First-principles data

A Ga_{Si} center (site 1 of 5) in C6Si5Sn in P3m1 (1 out of 15) was studied in PBE (remark: doubtful), where its total magnetization of the cell equals 0.247 μB and its max. atomic spin moment m_s equals 0.033 μB.
A Fe_{Mo} center in 2H-MoTe2 (doped at 1 in 8, biaxially strained by +2% in the (0001) plane) was studied in vdW-DF-cx, where its total magnetization of the cell equals 2 μB and its max. atomic spin moment m_s equals 1.917 μB.
Nb substituting for Ti in a sheet of Ti3SnS8 (1 in 9) was studied in PBE (remark: doubtful), where its total magnetization of the cell equals 0.500 μB and its max. atomic spin moment m_s equals 0.098 μB.
Within TPSS, a N_{O} center (next to 2 Sn) in Ba3O9SnTi2 in Cmm2 (dopant: N, 5.56%) is found to have a total magnetization of the cell of 1 μB and a max. atomic spin moment m_s of 0.547 μB.
S substituting for F in rutile MnF2 in P42/mnm (1 in 16) was studied in PBEsol (remark: doubtful), where its total magnetization of the cell equals 0.334 μB and its max. atomic spin moment m_s equals 4.532 μB.
Within rev-vdW-DF2, a Sc_{W} center (next to 6 Se) in SeTeW in P-6m2 (1 out of 8) (remark: doubtful) is found to have a total magnetization of the cell of 0.493 μB and a max. atomic spin moment m_s of 0.104 μB.
Within PBE, an As_{C} center in BaCClNS in P21/m (dopant: As, 25%) is found to have a total magnetization of the cell of 1 μB and a max. atomic spin moment m_s of 0.205 μB.
Within PBE, a H_{i}^0 center in ordered Hf0.25Zr0.25Ti0.5O2 in Cmm2 (periodic cell with 24 atoms) (remark: doubtful) is found to have a total magnetization of the cell of 1.001 μB and a max. atomic spin moment m_s of 0.309 μB.
Within PBEsol, As substituting for S (site 3 of 3) in a sheet of Hf4ZrS10 (5% As) (remark: doubtful) is found to have a total magnetization of the cell of 0.333 μB and a max. atomic spin moment m_s of 0.082 μB.
Within PBE, a S_{N} center (site 5 of 8) in GeN4Si2 in Pm (1 out of 16) is found to have a total magnetization of the cell of 1 μB and a max. atomic spin moment m_s of 0.207 μB.
An As_{O} center in HLaO in P4/nmm (1 out of 8) was studied in r2SCAN (remark: doubtful), where its total magnetization of the cell equals 1 μB.
Within LDA, a V_{In}^0 center in ordered In0.25Ga0.25Al0.5N in P-42m (periodic cell with 32 atoms) is found to have a total magnetization of the cell of 3 μB and a max. atomic spin moment m_s of 0.464 μB.
A neutral S-on-Cu antisite in CuCrS2 in R3m (under +3% of biaxial strain in the (0001) plane, 28-atom cell) was studied in LDA, where its total magnetization of the cell equals 20 μB and its max. atomic spin moment m_s equals 2.805 μB.
A neutral Fe-on-Cr antisite in FeCr2O4 in Fd-3m (28-atom cell) was studied in PBE, where its total magnetization of the cell equals 8.149 μB and its max. atomic spin moment m_s equals 3.457 μB.
An Ir_{Pt} center in Al3CoNiPt in C2/m (1 out of 4) was studied in PBE (remark: doubtful), where its total magnetization of the cell equals 2.656 μB.
Within PBE, a Sb_{In}^0 center (site 1 of 4) in Al2As3In4Sb3 in P3m1 (periodic cell with 36 atoms) (remark: doubtful) is found to have a total magnetization of the cell of 0.222 μB and a max. atomic spin moment m_s of 0.056 μB.